TaW$_{2}$ in P-3m1 was studied in PBEsol (remark: doubtful: it includes the strain energy of another functional's geometry), where its formation energy equals -0.1 eV per atom.
Pt$_{3}$IrSi$_{4}$ in Cm was studied in MS2 (remark: doubtful: it includes the strain energy of another functional's geometry), where its formation energy equals -0.6 eV per atom.